DFT results

With r²SCAN, we obtain for WGeAs in C2/m a mean linear thermal expansion coefficient at 300 K within the full quasi-harmonic approximation (r2SCAN) of 6.7 10⁻⁶/K and a percentage of the positive CTE contribution offset by negative-Grüneisen modes at 300 K (r2SCAN) of 0.00 %.

With r²SCAN, we obtain for monoclinic InO6Sr2Ta in P2_1/c a mean linear thermal expansion coefficient at 300 K within the full quasi-harmonic approximation (r2SCAN) of 8.4 10⁻⁶/K and a percentage of the positive CTE contribution offset by negative-Grüneisen modes at 300 K (r2SCAN) of 0.00 %.

Calculations on cubic Ca6GeO8 in Fm-3m with r²SCAN yield a mean linear thermal expansion coefficient at 300 K within the full quasi-harmonic approximation (r2SCAN) of 10.7 10⁻⁶/K and a percentage of the positive CTE contribution offset by negative-Grüneisen modes at 300 K (r2SCAN) of 0.00 %.

Calculations on perovskite BiInO3 in Pna2_1 with r²SCAN yield a mean linear thermal expansion coefficient at 300 K within the full quasi-harmonic approximation (r2SCAN) of 10.5 10⁻⁶/K and a percentage of the positive CTE contribution offset by negative-Grüneisen modes at 300 K (r2SCAN) of 4 %.

With r²SCAN, we obtain for hexagonal Ge3Sc5 in P6_3/mcm a mean linear thermal expansion coefficient at 300 K within the full quasi-harmonic approximation (r2SCAN) of 11.1 10⁻⁶/K, a percentage of the positive CTE contribution offset by negative-Grüneisen modes at 300 K (r2SCAN) of 0.00 %, a min. directional CLTE (r2SCAN, 300 K) of 9.0 10⁻⁶/K and a maximum coefficient of linear thermal expansion in any direction at 300 K (r2SCAN) of 13.8 10⁻⁶/K.

Calculations on rhombohedral B2CLa in R-3m with r²SCAN yield a mean linear thermal expansion coefficient at 300 K within the full quasi-harmonic approximation (r2SCAN) of 7.0 10⁻⁶/K and a percentage of the positive CTE contribution offset by negative-Grüneisen modes at 300 K (r2SCAN) of 0.00 %.